Computed values

| crystal | symmetry | case | measured | functional | remark | result |
|---|---|---|---|---|---|---|
| wurtzite GaSb | P63mc | - | - | TPSSh | doubtful: it includes the strain energy of another functional's geometry | energy relative to zinc blende 7.29 meV/atom |
| hexagonal AlTaZrC | P63mc, no. 186 | with the lattice vectors of TiTaAlC | - | HISS+SOC | - | D(E) averaged from about 0.2 eV below to about 0.2 eV above EF 0.235 states/eV per atom |
| monoclinic SrGe2Br3Cl3 | Cm, no. 8 | - | - | DFT (LDA) | doubtful: it includes the strain energy of another functional's geometry | E_form -1.43 eV atom⁻¹ |
| AgMg2GaO4 | I-42m | - | - | DFT-r2SCAN | - | average volume per atom 12.6 Å^3/atom |
| cubic WVNbTi | F-43m, no. 216 | under an applied pressure of 4.5 GPa | - | DFT-r2SCAN | - | lattice parameter a 6.287 Å; ρ 10.04 g/cm³; avg. NN distance rNN 2.723 Å; minimum first-shell distance around W 2.723 Å; longest W–X distance (X = first-shell neighbor) 2.723 Å; relative volume variation -2.240 % |
| orthorhombic GaPt3Ba2 | Pmm2, no. 25 | - | - | HISS | - | average volume per atom 26.2 Å^3/atom |
| Na2YAgI6 | R3 | - | - | SOGGA | - | E_form -1.23 eV atom⁻¹ |
| trigonal HgB2Si8N8 | P-3m1, no. 164 | - | - | rVV10 | - | average volume per atom 19.5 Å^3/atom |
| tetragonal AgRbCl2 | P4/nmm, no. 129 | - | - | DFT (LDA) | - | lowest zone-center optical phonon frequency (negative if imaginary) 29.01 cm⁻¹ |
| monoclinic Ag4AuCu | C2/m, no. 12 | - | - | MS-B86bl | - | calculated energy band gap 0.00 eV |
| CaF2-type FeSi2 | - | - | FeSi2 (β, Cmce): band gap = 0.87 eV (pseudo-direct, approximate) | HSEsol | - | calculated energy band gap 0.00 eV |
| VB3 | R-3m | - | - | DFT-HSE06 | - | bulk modulus B0 255 GPa |
| tetragonal NiPtCo2Cu2 | P4/mmm, no. 123 | (001) plane strained biaxially by +1% | - | OFR2 | - | average volume per atom 11.7 Å^3/atom |
| hexagonal MoCdN2 | P63mc, no. 186 | - | - | DFT-r2SCAN | without LO-TO splitting | highest-frequency Γ mode without LO–TO splitting 739 cm⁻¹ |
| rhombohedral SnPbSc2O6 | R3, no. 146 | (0001) plane strained biaxially by +1% | - | SevenNet-l3i5 (machine-learned potential) | without LO-TO splitting | highest-frequency Γ mode without LO–TO splitting 614 cm⁻¹ |
| tetragonal MoCs2F5 | P4/mmm, no. 123 | (001) plane strained biaxially by -1.5% | - | DFT-r2SCAN | not the ground state | average volume per atom 22.4 Å^3/atom |
| Sc3IrPt2 | C2/m | - | - | HISS | - | calculated energy band gap 0.00 eV |
| ZrGa2-type Al2Ti | - | - | - | MACE-MPA-0 (machine-learned potential) | without LO-TO splitting | highest-frequency Γ mode without LO–TO splitting 340 cm⁻¹ |
| rhombohedral Sn2Si7C | R3m, no. 160 | (0001) plane strained biaxially by -0.75% | - | DFT (LDA) | - | average volume per atom 19.6 Å^3/atom |
| trigonal Al3GaIn2P6 | P31m, no. 157 | - | - | DFT-r2SCAN | - | average volume per atom 22.1 Å^3/atom |
| tetragonal CdLiRbSe2 | I-4m2, no. 119 | - | - | PET-MAD-S 1.6+D3(BJ) (machine-learned potential) | - | bulk modulus B0 25 GPa |
| rhombohedral Zn2CaSO6 | R-3, no. 148 | - | - | MACE-MPA-0+D3(BJ) (machine-learned potential) | - | bulk modulus B0 107 GPa |
| orthorhombic AlB4N5 | Imm2, no. 44 | (001) plane strained biaxially by -1% | - | DFT-r2SCAN | without LO-TO splitting | highest-frequency Γ mode without LO–TO splitting 1174 cm⁻¹ |
| orthorhombic Nb2CN | Pmmn, no. 59 | - | - | WC | - | D(E) averaged from about 0.2 eV below to about 0.2 eV above EF 0.408 states/eV per atom |